the reaction PF* → F* + P* on Si-terminated MnP-type RhSi(011) (axes b < a < c) was studied in rev-vdW-DF2, where its F-P distance in the transition state (breaking bond) equals 1.76 Å, its magnitude of the transition state's imaginary frequency (rigid slab) equals 98 cm-1, its net Bader charge on the adsorbate in the transition state equals -0.14 e and its zero-point correction to the forward barrier equals -0.02 eV.